compound & case & functional & remark & free energy of activation ΔG_act (25 °C, max. rise from reactants or any prior minimum) [kJ/mol] & decadic logarithm of the Eyring–Polanyi rate per bond in s⁻¹ at 25 °C with etchant at 1 mol dm⁻³ \\
\hline
aqueous cleavage of the Si-Si bond of SiH2(OH)-SiH2BH3⁻ (a cluster model of boron-doped silicon) by OH⁻ & 3 added explicit waters, c(etchant) = 1 mol/L, along the associative path & DLPNO-CCSD(T)/CBS//B3LYP-D4 plus ωB97M-V/SMD solvation & this method missed its lab check; continuum solvation is poor at so high a charge; B3LYP-D4 and ωB97M-V disagree, so the saddle may be misplaced & 95.9 & -4.0 \\
aqueous oxidation of the Si-Si bond of SiH-Si across the dimer of a nine-atom cage cut from Si(100) and capped with H (a cluster model of silicon) by peracetic acid & 3 extra explicit waters, c(etchant) = 1 mol/L, oxidation in one step & LC-ωPBE-D3(BJ)/SMD//B3LYP-D4 & this method missed its lab check & 129.5 & -9.9 \\